DFT results

Task: estimate the RPBE ΔSCF on r2SCAN+rVV10 geometries result for a surface Cu atom (bonded to 9 Cu, and to Si of the adsorbate; level with the adsorbate-free surface's top heavy atom) beside reacted SiCl4 (split into Cl3Si (on Cu) and Cl (on Cu)) on clean (111) surface of copper (surface coverage 1.14 nm⁻²) (remark: its lab check passed, but had no case like this; other products may be lower).
Answer: BE(Cu 2p3/2) relative to the Fermi edge with single-line experimental calibration 933.27 eV and Cu 2p3/2 chemical shift referenced to the substrate's own Cu 2p3/2 line 0.46 eV